Computed values

r2SCAN gives an O vacancy near the interface of SiO2 on Si(110) (0.7 Å into the amorphous SiO2 from interface 1, total charge 0, reaction: Si-Si + H2 → Si-H + H-Si) (remark: one path at one site in one model; may include a change elsewhere in the stack; only H's modes are counted; not checked against measurements) a ΔE_ZPE‡ (forward, H) of -0.024 eV, a ΔZPE of the forward barrier for D of -0.017 eV, a ZPE correction to the reverse activation energy (H) of -0.089 eV, a ΔZPE of the reverse barrier with deuterium of -0.063 eV, a ΔE_ZPE (reaction, H) of 0.065 eV and a ΔE_ZPE (reaction, D) of 0.046 eV.

r2SCAN predicts that a regular Si-Si bond near the SiO2/strained-Si0.75Ge0.25(001) interface (lattice-matched in plane to Si) (1.6 Å into the Si0.75Ge0.25 from interface 1, total charge 0, reaction: Si-Si + H2S → Si-SH + H-Si) (remark: one path at one site in one model; an end point may not be fully relaxed; more than one step, with one saddle converged; the reactants have a lower arrangement; the products have a lower arrangement; only H's modes are counted, with one too many at the saddle; not checked against measurements) has a ΔE_ZPE‡ (forward, H) of -0.033 eV, a ΔZPE of the forward barrier for D of -0.024 eV, a ZPE correction to the reverse activation energy (H) of -0.016 eV, a ΔZPE of the reverse barrier with deuterium of -0.011 eV, a ΔE_ZPE (reaction, H) of -0.017 eV and a ΔE_ZPE (reaction, D) of -0.012 eV.